Calculated properties

| formula | symmetry | system | functional | result |
|---|---|---|---|---|
| CdZn2O3 | Cm | -1.5% uniaxial strain along [100] | PBEsol | lattice parameter a 11.98 Å; cell parameter along the b axis 3.346 Å; cell parameter along the c axis 8.104 Å; ρ 6.141 g/cm3; mean nearest-neighbour distance 2.001 Å; shortest Zn–neighbor distance in the first coordination shell 1.949 Å |
| BiBaO2Br | #107 | - | BLYP | theoretical band gap E_g 1.6 eV |